First-principles data

the first intermediate in the aqueous cleavage of the Si-O bond of SiF3-OSO2OH (a cluster model of SiO2 in sulfuric acid) by HF2⁻, 3 further explicit waters, etchant at 1 mol/L, associative path; at this point: adduct | B3LYP-D4/C-PCM | Si–O distance to the leaving group: 1.689 Å
the gas-phase reaction TiCl4 + NH3 → TiCl3(NH2) + HCl | ωB97M-V//PBE0-D3(BJ) (remark: not checked against measurements) | ΔH_298K for the reaction: 55.8 kJ/mol | Gibbs free energy of reaction at 298 K and 1 bar: 48 kJ/mol | Gibbs free energy of reaction at 500 K and 1 bar: 42 kJ/mol | Gibbs free energy of reaction at 700 K and 1 bar: 35 kJ/mol